First-principles data

Q: What does r²SCAN give for Li3Ni2RuO6 (C2/m)?
A: The site-averaged Ni spin moment (incl. induced contributions) is 1.85 μB and the site-averaged Ru spin moment (incl. induced contributions) is 2.69 μB.